DFT results

Compound  Space group  Functional  Remark  Result
Pb2NiPdO6  #146  r2SCAN+U  -  electron mass (in the ab plane) 2.0 m_e; electron mass (along c) 3.8 m_e
LaMgAg2  R-3m  r2SCAN  -  mean Bader basin volume (La) 24.3 Å³; mean Bader basin volume (Mg) 9.1 Å³; mean Bader basin volume (Ag) 31.5 Å³
CaTiN2  #166  r2SCAN  -  energy above hull 35 meV/atom; cohesive energy 5.69 eV/atom; density 4.18 g/cm³
Ti2Ga2Al  #83  r2SCAN  -  states at the Fermi level per eV per atom of its element (Ti 3d) 1.07; states at the Fermi level per eV per atom of its element (Ga 4s) 0.014; states at the Fermi level per eV per atom of its element (Ga 4p) 0.14; states at the Fermi level per eV per atom of its element (Al 3p) 0.17
WMo3Te4Se4  #156  r2SCAN+rVV10  -  electrons per atom (filled shells, W 5d) 5.2; band centre from the valence band top (filled shells, W 5d) -2.43 eV; electrons per atom (filled shells, Mo 4d) 5.3; band centre from the valence band top (filled shells, Mo 4d) -2.96 eV; electrons per atom (filled shells, Te 5s) 1.8; band centre from the valence band top (filled shells, Te 5s) -11.38 eV
TaZn  #123  r2SCAN  -  plasma frequency 3.87 eV; rms Fermi velocity 3.85 ×10⁵ m/s; resistivity times mean free path 14.0 ×10⁻¹⁶ Ω m²; lowest plasma frequency 3.33 eV; highest plasma frequency 4.12 eV; resistivity times mean free path along best axis 12.9 ×10⁻¹⁶ Ω m²
PtSbTe  #31  r2SCAN+rVV10  -  elastic constant (C11) 164 GPa; elastic constant (C12) 80.3 GPa; elastic constant (C13) 68.3 GPa; elastic constant (C22) 140 GPa; elastic constant (C23) 87.6 GPa; elastic constant (C33) 170 GPa
KAg3ZrS4  #215  r2SCAN+rVV10  -  distance to the next valence band 0.00 eV
La5CuGa4  P4/mmm  r2SCAN  metallic, and in good metals electrons carry most of the heat  bulk over shear modulus 3.40; longitudinal sound speed 3.39 km/s; transverse sound speed 1.56 km/s; mean sound speed 1.76 km/s; Debye temperature 176 K; minimum lattice thermal conductivity 0.41 W/(m K)
CaCuO2  #11  r2SCAN+U  -  volume 12.3 Å³ per atom
Cs3KCd2Pb2  Pm  r2SCAN  -  volume 45.9 Å³ per atom
Na2CaOsCl8  #10  r2SCAN+rVV10  -  nearest neighbours (Os–Cl) 2.31 Å; nearest neighbours (Ca–Cl) 2.60 Å; nearest neighbours (Na–Cl) 2.64 Å
Cs2TeI4Br2  #139  r2SCAN+rVV10 shifted to the HSE06 gap  -  refractive index at long wavelengths 2.42; electronic permittivity 5.84; refractive index at 589 nm 2.97; birefringence at long wavelengths 0.276; birefringence at 589 nm 0.697; onset of direct absorption at 1 per μm 2.29 eV
Eu4Pa3O12  P1  HSE06  -  computed band gap 0.00 eV
BaPt2SnSb  P21/m  r2SCAN  -  states at Fermi level with spin-orbit coupling 0.42 per eV per atom
BaRhCuSb2  P4/nmm  r2SCAN  -  wavelength (dip in reflectance) 500 nm; reflectance (dip in reflectance) 26 %